DFT results

At the hybrid DFT (HSE06) level, Hf substituting for Zr (8-fold site) in Zr5Pt3 [P63/mcm] (1 in 20) shows an electronic DOS in a window of about ±0.4 eV centered on the Fermi energy of 0.637 states/eV per atom.
At the DFT-PBEsol level, Al-site Si (site 1 of 5) in NiAg₄Al₅ [Pm] (1 out of 20) shows an electronic DOS in a window of about ±0.4 eV centered on the Fermi energy of 0.286 states/eV per atom.
According to BEEF-vdW, HfPdSi [P31m] has an electronic DOS in a window of about ±0.4 eV centered on the Fermi energy of 0.428 states/eV per atom.
According to DFT-PBEsol, Dy-site Y in DyNi₂P₂ [I4/mmm] (1 out of 5) has an electronic DOS in a window of about ±0.4 eV centered on the Fermi energy of 1.083 states/eV per atom, a DOS spin polarization near EF of -64.53 %, a total spin moment ms of the cell of 18.49 μB and a largest single-site spin moment (m_max) of 4.696 μB.
At the DFT-PBEsol level, a neutral Sn-on-Si antisite (site 4 of 6) in Sn₂Si₆C₇Ge [Cm] (32-site supercell) shows an electronic DOS in a window of about ±0.4 eV centered on the Fermi energy of 0.082 states/eV per atom.
According to DFT (r2SCAN), La₆Bi₂AsTe₃ [P1̄] has an electronic DOS in a window of about ±0.4 eV centered on the Fermi energy of 0.449 states/eV per atom.
According to HSEsol, La₂Ru₃CoGa₄ [P4̄m2] has an electronic DOS in a window of about ±0.4 eV centered on the Fermi energy of 0.419 states/eV per atom.
According to DFT-PBEsol, a neutral Ge interstitial in Ge7Si3C4 [Cm] (42-atom cell) has an electronic DOS in a window of about ±0.4 eV centered on the Fermi energy of 0.179 states/eV per atom.
At the DFT (LDA) level, Co₂CuAl₂ [I4/mmm] shows an electronic DOS in a window of about ±0.4 eV centered on the Fermi energy of 0.769 states/eV per atom, a DOS spin polarization near EF of -51.14 % and a largest single-site spin moment (m_max) of 1.156 μB.
At the DFT (r2SCAN) level, a neutral Pd-on-Cu antisite in PdCuSn₄ [Fmmm] (24-site supercell) shows an electronic DOS in a window of about ±0.4 eV centered on the Fermi energy of 0.394 states/eV per atom.
At the optPBE-vdW level, YScAg4 [P4/mmm] shows an electronic DOS in a window of about ±0.4 eV centered on the Fermi energy of 0.458 states/eV per atom.
According to DFT (r2SCAN), a neutral Hf-on-Ti antisite in ordered Hf₀.₅Ti₀.₅Mn₂ [F4̄3m] (24-site supercell) (remark: doubtful) has an electronic DOS in a window of about ±0.4 eV centered on the Fermi energy of 0.808 states/eV per atom, a DOS spin polarization near EF of 46.42 %, a total spin moment ms of the cell of 17.9 μB and a largest single-site spin moment (m_max) of 1.741 μB.
According to rev-vdW-DF2, a neutral Hf-on-Ti antisite (14-fold site) in HfTi₄N [P1̄] (36-site supercell) has an electronic DOS in a window of about ±0.4 eV centered on the Fermi energy of 0.941 states/eV per atom.
According to r2SCAN+SOC, Zr₄VC₂N₃ [Imm2] has an electronic DOS in a window of about ±0.4 eV centered on the Fermi energy of 0.394 states/eV per atom.
At the DFT-PBEsol level, a neutral Al-on-Ge antisite (site 1 of 2) in La₂AuAl₆Ge₄ [R3̄m] (52-site supercell) shows an electronic DOS in a window of about ±0.4 eV centered on the Fermi energy of 0.299 states/eV per atom.
At the hybrid DFT (HSE06) level, a neutral Ag-on-Pt antisite (next to 12 Pt) in Pt7Ag [Fm-3m] (32-atom cell) shows an electronic DOS in a window of about ±0.4 eV centered on the Fermi energy of 0.849 states/eV per atom.
At the DFT (LDA) level, Ga₃N₂P [P3m1] shows an electronic DOS in a window of about ±0.4 eV centered on the Fermi energy of 0.063 states/eV per atom.
According to OFR2, Co substituting for Ni (next to 4 Fe and 8 Ni) in FePtPdNi5 [P4/mmm] (1 in 20) has an electronic DOS in a window of about ±0.4 eV centered on the Fermi energy of 1.059 states/eV per atom, a DOS spin polarization near EF of -46.79 %, a total spin moment ms of the cell of 27.27 μB and a largest single-site spin moment (m_max) of 2.906 μB.
At the hybrid DFT (HSE06) level, Zr-site Sc in ZrZn₃ [P6₃/mmc] (1 out of 6) shows an electronic DOS in a window of about ±0.4 eV centered on the Fermi energy of 0.327 states/eV per atom.
According to DFT (r2SCAN), ordered NpAs₀.₂₅P₀.₇₅ [Im3̄m] has an electronic DOS in a window of about ±0.4 eV centered on the Fermi energy of 0.990 states/eV per atom, a DOS spin polarization near EF of 88.92 % and a largest single-site spin moment (m_max) of 3.689 μB.
At the SOGGA level, ordered SrPd₂Ge₁.₅Si₀.₅ [P4̄m2] shows an electronic DOS in a window of about ±0.4 eV centered on the Fermi energy of 0.507 states/eV per atom.
At the hybrid DFT (HSE06) level, Au-site Cd (site 2 of 2) in MgAu₆Ag [P6̄m2] (1 out of 18) (remark: doubtful) shows an electronic DOS in a window of about ±0.4 eV centered on the Fermi energy of 0.273 states/eV per atom.
According to SCAN, D022 NbPd₃ has an electronic DOS in a window of about ±0.4 eV centered on the Fermi energy of 0.455 states/eV per atom.
According to DFT (r2SCAN), Cu-site Ag in IrCu₂ [P3̄m1] (1 out of 18) has an electronic DOS in a window of about ±0.4 eV centered on the Fermi energy of 0.640 states/eV per atom.